DFT results

tetragonal Rb₂AlH₅ (P4/mmm) by r2SCAN, under hydrostatic pressure => bulk modulus under hydrostatic pressure 20 GPa
low-temperature Mn₄Al₁₁ by r2SCAN, under hydrostatic pressure => bulk modulus under hydrostatic pressure 92.4 GPa
6H-BaTcO₃ (P6₃/mmc) by r2SCAN, under hydrostatic pressure => bulk modulus under hydrostatic pressure 140.7 GPa
trigonal AlSiCN (P3m1) by r2SCAN, under hydrostatic pressure => bulk modulus under hydrostatic pressure 217 GPa
schiavinatoite (NbBO₄) by r2SCAN, under hydrostatic pressure => bulk modulus under hydrostatic pressure 273.3 GPa
ZnBeSi2N4 (I-4) by r2SCAN, under hydrostatic pressure => bulk modulus under hydrostatic pressure 224 GPa
cubic antiperovskite Sr₃AsN by r2SCAN, under hydrostatic pressure => bulk modulus under hydrostatic pressure 52 GPa
AlGeO3 (P-31m) by r2SCAN, under hydrostatic pressure => bulk modulus under hydrostatic pressure 142 GPa
trigonal MgIn₂C₂ (P3̄m1) by r2SCAN, under hydrostatic pressure => bulk modulus under hydrostatic pressure 90.5 GPa